DFT (PBEsol) predicts that AgCu2SbS4 (I-42m) has a formation energy of -0.21 eV per atom.

r²SCAN+rVV10 predicts that PbGe2Br6 (C2/m) has a formation energy of -0.90 eV per atom.